Task: estimate the LDA result for cubic K2PtBr6 in Fm-3m.
Answer: formation energy -1.30 eV atom⁻¹
Experimentally, it has a formation enthalpy of -1021.3 kJ/mol (298 K).

Q: What does PET-OMAD-S (machine-learned potential) give for Sn5PbC2Ge4 in C2?
A: The formation energy is 0.50 eV atom⁻¹.

Q: What does PBEsol give for pyrite-type titanium dioxide?
A: The formation energy is -2.95 eV atom⁻¹.
In experiments on TiO2 (rutile, P42/mnm), the formation enthalpy is -218 kcal/mol (298 K).

Task: estimate the PBEsol result for cesium strontium bromide in Pnma.
Answer: formation energy -2.17 eV atom⁻¹

Q: What does vdW-DF-cx give for AuPS4 in I-4 (remark: doubtful: it includes the strain energy of another functional's geometry)?
A: The formation energy is -0.09 eV atom⁻¹.

Q: What does LDA give for Zn2AsBr in R3m?
A: The formation energy is -0.39 eV atom⁻¹.

Task: estimate the SevenNet-l3i5 (machine-learned potential) result for ordered KBa1.5Sr1.5 in R3m.
Answer: formation energy 0.09 eV atom⁻¹

Q: What does LAK give for Cd3S2Se in C2/m (remark: doubtful: it includes the strain energy of another functional's geometry)?
A: The formation energy is -0.74 eV atom⁻¹.